Simulation summary

CaMg14ZnO16 [P4/mmm] / r²SCAN / position of the strongest infrared absorption band 342 cm-1 / infrared intensity I$_{IR}$ of the strongest IR-active phonon 5502 km/mol / total infrared absorption intensity 19617 km/mol / highest infrared-active longitudinal optical mode frequency 730 cm-1
In$_{7}$S$_{10}$ [R32] / r2SCAN+rVV10 and r2SCAN / position of the strongest infrared absorption band 263 cm-1 / infrared intensity I$_{IR}$ of the strongest IR-active phonon 707 km/mol / total infrared absorption intensity 4899 km/mol / highest infrared-active longitudinal optical mode frequency 377 cm-1